Simulation summary

Calculations on the fragmentation of an isolated CF3OCHF2 molecule into CF3O⁻ and CHF2 upon electron attachment (parent molecule: difluoromethyl trifluoromethyl ether) with r²SCAN-D4//ωB97X-D3(BJ) (remark: not checked against measurements) yield a reaction threshold energy from thermochemistry at 0 K of -0.18 eV.
Calculations on the Si–Ge oxidation reaction between HO2⁻ and the SiH2(OH)–Ge(SiH3)3 molecular cluster model of SiGe in aqueous solution (3 additional explicit water molecules, 1 M etchant, stepwise oxidation) with PBE0-D3(BJ)/SMD//B3LYP-D4 (remark: this method missed its lab check; ωB97M-V's barriers for Ge and SiGe are far above those from measured etch rates) yield a ΔG‡ at 25 °C (maximum rise in G from the reactants or any prior minimum) of 41.3 kJ/mol and a common logarithm of the transition-state theory (TST) rate per bond per second in 1 molar etchant at 25 °C of 5.6.
Calculations on HfO2:La,Nb (12.5 and 12.5 cat%, respectively) in the monoclinic P21/c phase (stress-free, Hf24La4Nb4O64 SQS supercell, one configuration) with HSE06 on r²SCAN+rVV10 geometries (remark: not checked against measurements) yield a highest occupied level relative to that of the polar Pca2_1 phase, aligned at the anions of 0.09 eV and a lowest unoccupied level relative to that of the polar Pca21 phase, aligned at the anions of -0.16 eV.
With HSE06 on r²SCAN geometries, we obtain for an O atom (bonded to 1 In, 2 Ga and 1 Zn; to 1 In, 1 Ga and 1 Zn without the defect; 3.25 Å from the defect) at interstitial H (charge -1; as a hydroxyl; nearest metals Ga at 2.5 Å, In at 2.7 Å, Zn at 3.0 Å, In at 3.4 Å and In at 3.5 Å) in amorphous InGaZnO4 quenched at 270 K/ps (remark: such values missed their lab check; a learned potential made the glass; it may ionize in a larger cell; metals trap two of the electrons, and in HSE06 such forms are almost never as stable as charge +1) a C_Q(¹⁷O) of 4.65 MHz.
Calculations on the reaction Hf(NMe2)4 → Hf(NMe2)3* + NMe2* (Hf(NMe2)4 = tetrakis(dimethylamido)hafnium) at a full inhibitor layer of bis(dimethylamino)dimethylsilane (bound by SiMe2(NMe2)2 → SiC4H12N* + C2H6N*; 1.3 per nm²) on bare tungsten(110) (1.48 nm² supercell) with rev-vdW-DF2//r²SCAN+rVV10 (remark: not checked against measurements; an unconfirmed saddle; the inhibitors move aside, over an unknown barrier) yield an ETS relative to the separated reactants of 1.69 eV, an energy barrier with respect to the adsorbed state of 2.33 eV and a transition-state destabilization by the inhibitor (positive if raised), inhibited minus uninhibited surface at their respective best sites of 4.69 eV.
Calculations on initially clean NiAl(110) after adsorption of 17.3 N atoms per nm² (0.92 nm² surface cell) with r²SCAN+rVV10 (remark: a rebuilt layer, which a real surface needn't reach) yield an avg. Bader partial charge prior to modification, surface Ni binding 1 added N of -1.77 e, a mean net atomic charge (Bader) after modification, surface Ni with 1 added N neighbors of -0.83 e, an average backbond length to Al before the modification for surface Ni bound to 1 of the added N (intact backbonds only) of 2.468 Å and a mean d(Ni–Al) of intact back bonds, post-modification, surface Ni with 1 added N of 2.531 Å.
With DFT (r2SCAN), we obtain for a-Ga2O3 containing one V_O (sample #3 (180 atoms), Fermi level at the CBM, relative to ½O2) (remark: a learned potential made the glass; not checked against measurements) a combined formation (lowest) and long-range migration energy, E_f + Eb, in the +2 charge state of 4.79 eV.
With RPBE ΔSCF on r²SCAN+rVV10 geometries, we obtain for an O atom (bonded to C, and to Ru of the surface) of intact adsorbed HCOOH on clean (0001) surface of ruthenium (surface concentration Γ = 0.99 nm⁻²) (remark: not checked against measurements; at best metastable, as a reacted form is lower) an O 1s binding energy shift relative to O bonded to C in gas-phase HCOOH (work function of the adsorbate-free surface added) of -1.68 eV.
Calculations on the gas-phase reaction TiCl3(NMe2) → TiCl2(NMe2) + Cl with a collision-limit estimate on r²SCAN-D4//PBE0-D3(BJ) (remark: not checked against measurements) yield a log₁₀ of the upper-bound high-pressure-limit rate coefficient in s⁻¹ at 200 °C of -30.1, a log₁₀ of the upper-bound high-pressure-limit rate coefficient in s⁻¹ at 300 °C of -22.0 and a log₁₀ of the upper-bound high-pressure-limit rate coefficient in s⁻¹ at 400 °C of -16.2.
Calculations on polar o-HfO2 with 6.25% of the cations replaced by Sn (single-domain (001) epitaxial film at -2% in-plane biaxial strain, single Hf30Sn2O64 SQS, 1 ∥ long axis, 3 ∥ polarization defined relative to the fluorite phase) with r²SCAN+rVV10 (remark: not checked against measurements) yield a C44 of 104 GPa, a C55 of 108 GPa and a C66 of 159 GPa.
Calculations on RhSi (amorphous) (amorphized by a melt-quench cycle) with DFT-PBEsol (remark: not fully relaxed; a learned potential made the glass) yield a density (ρ) of 7.83 g/cm3 and a volume change from the Pnma crystal with as many atoms (uncertain by 0.5 points or more) of 2.8 %.
Calculations on the gas-phase protolysis Ni(CH2CHCH2)Cp + CH3OH → Ni(CH2CHCH2)(CH3O) + CpH with ωB97X-D3(BJ) yield a Ni–O internuclear separation for the new bond in the first-listed product of 1.74 Å, a Mayer bond order (MBO) of the newly formed Ni–O bond in the first product of 0.88, a first product's Hirshfeld charge on nickel of 0.21 e, a length of the new hydrogen–carbon bond in the second reaction product of 1.11 Å and a second-product Mayer bond order for the newly created H–C bond of 0.92.